Calculated properties

TaWIrCo5 in Amm2
functional: HSE06
bulk modulus K: 304 GPa

Sr4Au4AsPBi2 in P3m1
functional: PET-MAD-S 1.6 (machine-learned potential)
bulk modulus K: 50 GPa

Y2CoPt3Si4 in P-4m2
functional: SevenNet-l3i5 (machine-learned potential)
bulk modulus K: 151 GPa

ScTa5 in C2/m
functional: r2SCAN
bulk modulus K: 155 GPa

HfTa2N in P4/nmm
functional: r2SCAN
bulk modulus K: 224 GPa

TiWCo5Pt in Pmm2
functional: PBEsol
bulk modulus K: 274 GPa

Ge2Sn4Se5Te in P3m1
functional: PET-OMAD-S (machine-learned potential)
bulk modulus K: 41 GPa

Sc4FeZn3 in P4/mmm
functional: PET-OMat-S (machine-learned potential)
bulk modulus K: 76 GPa

SrBiPO6 in P312
functional: r2SCAN
bulk modulus K: 109 GPa

Zn3Se2Te in I-4m2
functional: PBEsol
bulk modulus K: 59 GPa

CoNiPd2 in P-6m2
functional: PBEsol
bulk modulus K: 211 GPa

Ti2N2Te in P-3m1
functional: HSE06
bulk modulus K: 138 GPa

ordered Mg0.5Cd0.5BeS2 in P3m1
functional: SevenNet-l3i5+D3(BJ) (machine-learned potential)
bulk modulus K: 76 GPa

V4Mo3 in R-3m
functional: MACE-MPA-0 (machine-learned potential)
bulk modulus K: 256 GPa

Sc5Sb4Se in Immm
functional: MACE-MPA-0 (machine-learned potential)
bulk modulus K: 64 GPa

Ti4GaSn in P-6m2
functional: PET-MAD-S 1.6 (machine-learned potential)
bulk modulus K: 116 GPa

CdZn5S5Se in P3m1
functional: PET-OMAD-S (machine-learned potential)
bulk modulus K: 70 GPa

indium mononitride in P4_2/mnm
functional: MACE-MPA-0 (machine-learned potential)
bulk modulus K: 110 GPa
experimental value: InN (wurtzite, P63mc): bulk modulus 125.5 GPa (fitted with unusually high pressure derivative 12.7, angle-dispersive X-ray diffraction)

Cs2NaBiBr6 in Fm-3m
functional: BEEF-vdW
bulk modulus K: 15 GPa

ordered Sc0.75Al0.125Ga0.125N in C2
functional: PET-OMAD-S (machine-learned potential)
bulk modulus K: 208 GPa

Sc6Ru3Rh2 in Immm
functional: PET-OMat-S (machine-learned potential)
bulk modulus K: 114 GPa

Bi2CF2 in P-3m1
functional: vdW-DF-cx
bulk modulus K: 75 GPa

Hf2FeSi2 in C2/m
functional: PET-OMat-S (machine-learned potential)
bulk modulus K: 170 GPa

ordered TiReS3.5Te0.5 in Pm, keeping the W2Re2S7Te lattice
functional: rVV10
bulk modulus K: 51 GPa

BeOsSi in I4mm
functional: SevenNet-l3i5+D3(BJ) (machine-learned potential)
bulk modulus K: 291 GPa

HgCd5S2Te4 in P3m1
functional: PBEsol
bulk modulus K: 45 GPa

GeCO4 in I-4
functional: vdW-DF-cx
bulk modulus K: 67 GPa

Ta2IrO6 in P-3m1
functional: r2SCAN
bulk modulus K: 276 GPa

VNi7 in P-6m2
functional: PBEsol
bulk modulus K: 238 GPa

Fe7Ga3 in C2/m
functional: r2SCAN
bulk modulus K: 146 GPa

Pd5Cu in P-62m
functional: MACE-MPA-0 (machine-learned potential)
bulk modulus K: 142 GPa

TaWCo9Cu in R3m
functional: SevenNet-0 (machine-learned potential)
bulk modulus K: 214 GPa